Computed values

At the DFT-PBEsol level, Zn_In in Pt5InP (P4/mmm) (substitution level 1/4) shows an average DOS within approximately ±0.4 eV of the Fermi level of 0.277 states/eV per atom.
According to SCAN, VMoW2O10 (Cm) has an average DOS within approximately ±0.4 eV of the Fermi level of 0.208 states/eV per atom, a degree of spin polarisation around EF of 42.99 % and a largest local spin magnetic moment μ_spin of 1.286 μB.
According to DFT-PBEsol, neutral Nb_Si (site 1 of 2) in TaNbSi2C4 (P3m1) (32-atom simulation cell) has an average DOS within approximately ±0.4 eV of the Fermi level of 0.361 states/eV per atom.
According to WC, Li15Si4 (I-43d) (remark: doubtful) has an average DOS within approximately ±0.4 eV of the Fermi level of 0.244 states/eV per atom.
According to PW91, Te substituting for Bi in Ga2SbBi (R3m) (14.3% Te) has an average DOS within approximately ±0.4 eV of the Fermi level of 0.125 states/eV per atom.
According to DFT-r2SCAN, Ti3Nb2N5 (C2/m) has an average DOS within approximately ±0.4 eV of the Fermi level of 0.411 states/eV per atom.
According to DFT-PBE, rocksalt aluminium antimonide (remark: doubtful) has an average DOS within approximately ±0.4 eV of the Fermi level of 0.496 states/eV per atom.
According to DFT (LDA), P_S in zirconium sulfocarbide MAX phase (substitution level 1/8) has an average DOS within approximately ±0.4 eV of the Fermi level of 0.223 states/eV per atom.
According to revPBE, zirconium diphosphide (Pnma) has an average DOS within approximately ±0.4 eV of the Fermi level of 0.182 states/eV per atom.
At the DFT-PBEsol level, As_C in CSi3 (R3m) (substitution level 1/7) (remark: doubtful) shows an average DOS within approximately ±0.4 eV of the Fermi level of 0.208 states/eV per atom.
At the DFT-PBEsol level, a neutral Mo vacancy in WMoGe2Si2 (C2/m) (36-atom cell) shows an average DOS within approximately ±0.4 eV of the Fermi level of 0.184 states/eV per atom.
At the PBE+rVV10L level, elemental sodium (Pm-3n) shows an average DOS within approximately ±0.4 eV of the Fermi level of 0.478 states/eV per atom.
At the DFT-r2SCAN level, F_B in Ti2ReB2 (P4/mbm) (with 12.5% fluorine) shows an average DOS within approximately ±0.4 eV of the Fermi level of 0.339 states/eV per atom.
At the DFT-r2SCAN level, neutral V_Hf (site 3 of 3) in Hf3TaNb2N6 (P3m1) (48-atom simulation cell) shows an average DOS within approximately ±0.4 eV of the Fermi level of 0.204 states/eV per atom.
At the DFT-PBE level, PtSn4 (Ccce) shows an average DOS within approximately ±0.4 eV of the Fermi level of 0.381 states/eV per atom.
At the revPBE level, a neutral Ge vacancy (next to 1 Ge and 3 Sn) in SnGe (P21/m) (24-atom cell) shows an average DOS within approximately ±0.4 eV of the Fermi level of 0.309 states/eV per atom.
At the WC level, neutral N_i in dihafnium sulfide (P6_3/mmc) (24-atom simulation cell) shows an average DOS within approximately ±0.4 eV of the Fermi level of 0.397 states/eV per atom.
According to DFT (LDA), Se_N (site 1 of 3) in Ti6CN5 (P-1) (substitution level 1/10) has an average DOS within approximately ±0.4 eV of the Fermi level of 0.412 states/eV per atom.
At the DFT-PBEsol level, neutral Sb_In (next to 3 P and 1 Sb) in In2PSb (P3m1) (36-atom simulation cell) shows an average DOS within approximately ±0.4 eV of the Fermi level of 0.097 states/eV per atom.
According to DFT (LDA), Mn substituting for Ti in rock-salt TiN (Fm-3m) (1 in 16) has an average DOS within approximately ±0.4 eV of the Fermi level of 0.466 states/eV per atom, a degree of spin polarisation around EF of 10.00 %, a M_tot per cell of 2.962 μB and a largest local spin magnetic moment μ_spin of 2.274 μB.
According to PBEsol+SOC, AgZn2 (P6_3/mmc) (remark: doubtful: the k-mesh, or the interpolation on it, may be too coarse) has an average DOS within approximately ±0.4 eV of the Fermi level of 0.206 states/eV per atom.
At the PBE+D3(BJ) level, Zn_Al (10-fold site) in alpha-La3Al11 (with 4.55% zinc) shows an average DOS within approximately ±0.4 eV of the Fermi level of 0.312 states/eV per atom.
At the DFT (LDA) level, NaBaIn2GaP4 (P-42m) (remark: doubtful) shows an average DOS within approximately ±0.4 eV of the Fermi level of 0.131 states/eV per atom.
According to DFT (LDA), body-centered tetragonal indium metal has an average DOS within approximately ±0.4 eV of the Fermi level of 0.444 states/eV per atom.